DFT results

SnGe3S6Se2 (space group R-3m) | LDA | volume: 20 A^3/atom